Calculated properties

| Compound | System | Method | Remark | Dopant scattering strength for holes 0.33 eV from the band edge at scattering vector 0.60 Å⁻¹, as rms matrix element times cell volume [eV Å³] |
|---|---|---|---|---|
| heavily doped BP (F-43m) with 1.56% substitution of P by Ge ([Ge] = 6.7×10²⁰ cm⁻³) | neutral dopants on a regular lattice, r2SCAN cell of the dopant-free crystal, SOC off | r2SCAN | not checked against measurements | 35 |